First-principles data

Within PET-MAD-S 1.6 (machine-learned potential), HfZrNbN3 in P3m1 (+3.6% biaxial strain in the (10-10) plane) is found to have a ΔE vs. the undeformed cell of 32.84 meV atom⁻¹ and an average in-plane stress (σxx + σyy)/2 (tensile > 0) of 12.40 GPa.